{"formula": "tetragonal Ga2Hf2W", "sg": "P4/mbm", "case": "(100) surface plane, 13.8 Å thick film", "xc": "DFT-LDA", "workfunction [eV]": 4.3}
{"formula": "cubic Br6Cs2NaTi", "sg": "Fm-3m", "case": "(110) surface plane, 15.4 Å thick film", "xc": "DFT-LDA", "workfunction [eV]": 4.1}
{"formula": "NaBa2RuO6", "case": "(110) film, about 12 Å thick, with S for the outermost O", "xc": "GGA-PBEsol", "workfunction [eV]": 4.8}
{"formula": "Fr2NbBr6", "sg": "Fm-3m", "case": "(110) surface, 11.4 Å film", "xc": "HSE", "workfunction [eV]": 4.4}
{"formula": "tetragonal Ag2AuSe4Si", "sg": "I-42m", "case": "(100) surface plane, 8.7 Å thick film", "xc": "BEEF-vdW", "workfunction [eV]": 6.0}
{"formula": "orthorhombic Cu5PtSc6", "sg": "Cmmm", "case": "(010) surface plane, 13.6 Å thick film", "xc": "r²SCAN", "workfunction [eV]": 3.5}
{"formula": "ZrTiAs", "sg": "I4/mmm", "case": "(100) surface, 3.7 Å film", "xc": "GGA-PBEsol", "workfunction [eV]": 3.7}
{"formula": "tetragonal AsCuPdSbSr", "sg": "P4/nmm", "case": "(100) surface plane, 6.8 Å thick film", "xc": "r²SCAN", "workfunction [eV]": 3.9}
{"formula": "Cu2BSe3", "sg": "Cmc21", "case": "(100) surface, 5.5 Å film", "xc": "BEEF-vdW", "workfunction [eV]": 5.5}
{"formula": "tetragonal Co3Fe4Pd", "sg": "I4_1/amd", "case": "(110) surface plane, 4.1 Å thick film", "xc": "GGA-PBEsol", "workfunction [eV]": 4.9}
{"formula": "orthorhombic B2Cr2Ni", "sg": "Immm", "case": "(100) surface plane, 10.6 Å thick film", "xc": "GGA-PBEsol", "workfunction [eV]": 4.7}
{"formula": "tetragonal ScTe", "sg": "P4/nmm", "case": "(110) surface plane, 11.3 Å thick film", "xc": "r2SCAN+SOC", "workfunction [eV]": 3.5}